DFT results

At the r2SCAN+rVV10 level, wz-GaN:Ca,Ge with 4.17% Ca and 4.17% Ge as percentages of all cation sites (stress-free, one quasi-random Ga44Ca2Ge2N48 cell) shows a mean Z* of N normal to the c axis of -2.64 e and a Z*33(N), mean, with axis 3 along c of -2.77 e.
At the r2SCAN+rVV10 level, Mg/Zr co-substituted wurtzite-type AlN with cation fractions x_Mg = 25% and x_Zr = 25% and the dopants fully segregated to every second cation plane normal to [0001] (stress-free, Al24Mg12Zr12N48 cell) shows a mean Z* of N normal to the c axis of -2.77 e and a Z*33(N), mean, with axis 3 along c of -2.89 e.